| Crystal | Symmetry | Case | Theory | Result |
|---|---|---|---|---|
| gaseous MoOCl(NEtMe)⁺ | - | doublet, cation of: chloro(ethylmethylamido)oxomolybdenum | ωB97X-D3(BJ) | Hirshfeld charge q(Mo) 0.92 e; Hirshfeld charge q(O) -0.22 e; Hirshfeld charge q(Cl) -0.07 e; net Hirshfeld charge on the ethylmethylamide ligand 0.36 e; Hirshfeld spin population ρ_spin(Mo) 1.07; Hirshfeld spin population ρ_spin(O) -0.01 |
| MoSi2-type Ti2Zn | I4/mmm | r2SCAN structure | DFT-HSE06 | ⟨vF⟩ 4.35 ×10⁵ m/s |